Formula & Space group & Theory & Formation energy [eV atom⁻¹] \\
\hline
NaMg(SO4)F & C2/c & r2SCAN & -2.40 \\
Mg4ZnSe5 & R3m, #160 & r2SCAN+rVV10 & -1.31 \\